Calculated properties

Calculations on the dissociation of adsorbed BH2Br into adsorbed BHBr and H on Mo(111) with r²SCAN+rVV10//rev-vdW-DF2 (remark: the same calculation in rev-vdW-DF2 missed its lab check; only an estimate, as no saddle converged; a reactant or product has no intact minimum) yield an energy of the transition state relative to the gas-phase reactant of -2.67 eV.
Calculations on the ligand transfer O* + SF4 → O-SF3* + F*, which hands F to a top Sn atom (originally bonded to 5 O) on bare rutile-phase SnO2(110) slab (in-plane supercell area: 1.29 nm2) with r²SCAN+rVV10 (remark: sensitive to the slab's thickness) yield a length of the new F-Sn bond in the product of 1.95 Å and a length of the new S-O bond in the product of 1.86 Å.
Calculations on the reaction Si-O + HCl → Si-Cl + H-O of one molecule with one Si-O bond in silicon oxycarbide (amorphous, 9 at% C, 0 at% H, model formula Si42C10O64) (at one 1.68 Å bond picked for a low product, with the attacked Si bonded to 3 O and 1 C, and the leaving O to 2 Si at an angle of 125° to the bond, at the transition state) with r²SCAN+rVV10 (remark: the glass is a bond-switching model) yield a Bader charge of the attacked Si of 3.07 e, a Bader charge of the leaving O of -1.54 e, a Bader charge of the molecule's Cl of -0.63 e and a Bader charge of the transferred H of 0.57 e.
Calculations on polar orthorhombic (Pca21) ZrO2 with Mg on 9.38% of the cation sites and compensating vacancies on 4.69% of the O sites (stress-free, one quasi-random Zr29Mg3O61 cell) with r²SCAN+rVV10 (remark: a more distorted form of the stress-free polar phase is lower) yield a density of 5.700 g/cm³ and an effective polar phonon frequency of 274 cm-1.
With transition-state theory on optB88-vdW//r²SCAN+rVV10, we obtain for pivalic acid adsorbed on bare TiN(100) (1.16 nm² cell) (remark: not checked against measurements) a Arrhenius activation energy of molecular desorption (250 °C) of 1.23 eV, a log10 of the rate constant of molecular desorption in s⁻¹ (150 °C) of 3.2, a log10 of the rate constant of molecular desorption in s⁻¹ (250 °C) of 6.0, a log10 of the rate constant of molecular desorption in s⁻¹ (350 °C) of 7.9 and a log10 of the rate constant of molecular desorption in s⁻¹ (450 °C) of 9.2.
Calculations on the H3O⁺-promoted hydrolysis of the Si–N bond of the Si3N4 model cluster Si(NH2)3-NHSi(NH2)3 in water (associative pathway, 3 additional explicit waters, etchant concentration 1 mol/L) with B3LYP-D4/C-PCM (remark: this method missed its lab check; probably overstates the barrier, as another protonated group would leave first; another path, with a much lower barrier, may be taken instead; ωB97M-V's Si-N barriers are far below those from measured etch rates) yield a Gibbs energy rise at 25 °C (between the two points that set ωB97M-V's barrier) of 49.6 kJ/mol.
With r²SCAN+rVV10, we obtain for MoF6 adsorbed on (110)-oriented W with a (2×1) superstructure of O in threefold hollows (one O per two surface W atoms) (1.13 nm² periodic slab model) (remark: includes a rearrangement of the surface) a change in the cell's dipole moment on adsorption (positive if its positive end points outward) of -0.64 e Å, a change in work function on adsorption of 0.99 eV, a zero-point correction to the adsorption energy of 0.01 eV and a harmonic entropy of adsorption (250 °C, 1 bar) of -173 J/(mol K).
Calculations on interstitial Br (Br_{i}) diffusion in CuAl2 (I4/mcm, No. 140) (along the fastest direction [001], p(Br2) = 1 bar, assuming a dilute solution and no compound formation) with RPBE + harmonic transition-state theory on rescaled r²SCAN geometries and vibrations (remark: not checked against measurements; the small cell strains the interstitial, raising its energy; the small cell strains the saddle, raising its energy; the whole cell distorts at a saddle, so it may depend much on the cell's size; one saddle of the network is mostly a move of host atoms, with an assumed prefactor; one hop wasn't confirmed by a DFT saddle, so a barrier may be higher) yield a log10 of the permeability in atoms/(m s) (100 °C) of -29.2, a log10 of the permeability in atoms/(m s) (400 °C) of -8.3 and a log10 of the permeability in atoms/(m s) (800 °C) of 1.5.
Calculations on a Li_{i} center in LiAl (Fd-3m, No. 227) with RPBE + defect scattering theory (remark: not checked against measurements; may not be converged with the cell's size; a host atom left its site as it relaxed; another form has nearly the same energy) yield a residual resistivity in the dilute limit of 23.2 μΩ cm per at.%.
With ωB97M-V//ωB97X-D3(BJ), we obtain for the gas-phase dissociation SnH2(OMe) → SnH(OMe) + H (remark: not checked against measurements) a bond dissociation energy at 0 K of 1.49 eV.
With binary-encounter-Bethe (BEB) theory on Hartree-Fock orbitals with an ωB97M-V threshold, we obtain for gaseous Ir(acac)(CO)2 (name: (acetylacetonato)dicarbonyliridium) (remark: not checked against measurements; Hartree-Fock's electronic state may differ from DFT's) an electron-impact ionization rate coefficient (Maxwellian electrons, kT = 2 eV) of 6.6e-16 m³/s, an electron-impact ionization rate coefficient (Maxwellian electrons, kT = 3 eV) of 4.6e-15 m³/s, an electron-impact ionization rate coefficient (Maxwellian electrons, kT = 5 eV) of 2.8e-14 m³/s and an electron-impact ionization rate coefficient (Maxwellian electrons, kT = 10 eV) of 1.5e-13 m³/s.
Calculations on CH2CCH2 adsorbed on the Cu (111) facet with rev-vdW-DF2 yield a shortest bond from adsorbate C to surface Cu of 1.97 Å, a longest C-H bond length within the adsorbate of 1.10 Å and a C-C bond length within the adsorbate of 1.43 Å.